Simulation summary

We ran r²SCAN on a neutral O vacancy defect (Vac_{O}) in Gd4Ca3O9 (space group R3) (9b position, fractional coordinates (0.04, 0.71, 0.48), oxygen-rich conditions) (remark: Another defect let the crystal relax to a form that is 2 meV per atom lower, so the crystal is unstable at 0 K, and these numbers are for the undistorted form) and found that its E_f is 6.35 eV.
When a random alloy of In2V0.5Ti0.5O5 (space group Pnma) is calculated with r2SCAN+U, the enthalpy of formation is -2.29 eV per atom.
We ran r²SCAN on a neutral Mo vacancy in scheelite-type SrMoO4 (space group I41/a) (Mo-rich) and found that its net magnetic moment change Δμ is 0.0 Bohr magnetons.
We ran r2SCAN+rVV10 with HSE06 band edges on an O vacancy defect (Va_{O}) in VScTe2O8 (space group P21/c) (Wyckoff site 4e at 0.24, 0.57, 0.86, growth conditions giving the lowest defect formation energy) and found that its formation energy E_f of the defect with charge +2 for a Fermi level at the top of the valence band is -3.47 eV and its formation energy E_f of the defect with charge +1 for a Fermi level at the top of the valence band is -0.92 eV.
We ran r2SCAN+rVV10 on a (10-1) slab of ScYTe3 (space group P21/m) (outermost layer Te, subsurface Te and Sc) and found that its outward displacement of the outermost Te atoms relative to the slab centre is 0.06 Å.
When a (011) slab of C6H4CuN5 (space group P-1) (outermost layer a half-occupied layer of H, subsurface H) is calculated with r2SCAN+rVV10, the outward displacement of the outermost H atoms relative to the slab centre is 0.05 Å.
We ran r²SCAN on a (10-10) slab of Ga2InAu2 (space group P63/mmc) (outermost layer a half-occupied layer of In, subsurface AuGa) and found that its outward displacement of the outermost In atoms relative to the slab centre is -0.32 Å.
We ran r2SCAN+U on a (001) slab of MnNa2P2O7 (space group P-1) (outermost layer NaO, subsurface P) and found that its E_CBM − ESS (lowest unoccupied surface state) is 0.65 eV and its isotropic part of the surface stress tensor (positive for tension) is -0.3 N/m.
When an Y-on-Sr substitution (Y_{Sr}) in matlockite-type SrClF (space group P4/nmm) is calculated with HSE06 (remark: further charges may be stable), the (+/0) donor level above the valence band is 6.73 eV and the (+/0) donor level below the conduction band is 0.64 eV.
We ran HSE06 on the Y-F pair (Y_{Zr}–F_{i}) in monoclinic ZrO2 (remark: Y_Zr–F_i can rearrange into a lower defect) and found that its metastable (-/2-) double acceptor level above the valence band is 1.59 eV and its metastable (-/2-) double acceptor level below the conduction band is 3.61 eV.
We ran HSE06 on the C-Ca pair (C_{O}–Ca_{Ga}) in beta-Ga2O3 (remark: the host may rearrange around C_O–Ca_Ga(+3); C_O–Ca_Ga(+3) may not be converged; C_O(+5) may not be converged) and found that its pairing energy for Fermi level at the host's own trapped hole's level (isolated defects minus complex) is 0.37 eV.
We ran r2SCAN+rVV10 on a (100) slab of cotunnite-type PbBr2 (space group Pnma) (outermost layer Br, subsurface Pb and Br, from the bulk band edges) and found that its ionisation energy is 7.22 eV.
We ran r2SCAN+U+rVV10 on MnCeLi2Cl8 (space group P2/m) and found that its monolayer electron affinity χ is 6.75 eV, its net moment μ_net of the free-standing layer is 5 μB per formula unit, its single-layer thickness (outermost atoms, center to center) is 2.93 Å, its basal spacing of the crystal is 5.80 Å and its minimum interatomic separation between neighbouring layers is 3.65 Å.
We ran HSE06 on a Cl-on-O substitution (Cl_{O}) in α-BaSnP2O8 (atomic position 4i: 0.31, 0, 0.88) and found that its (+/-) transition level above the valence band is 4.33 eV and its (+/-) transition level below the conduction band is 1.61 eV.
When a (10-11) slab of Chevrel-phase Mo6YbS8 (outermost layer a half-occupied layer of Yb, subsurface S) is calculated with r²SCAN, the isotropic part of the surface stress tensor (positive for tension) is -1.6 N/m.
We ran r2SCAN with HSE06 band edges on Zr on La's site in La2(SeO3)3 (space group Pnma) and found that its (+/-) transition level above the valence band is 2.84 eV, its (+/-) transition level below the conduction band is 2.21 eV, its (-/3-) transition level above the valence band is 3.80 eV and its (-/3-) transition level below the conduction band is 1.25 eV.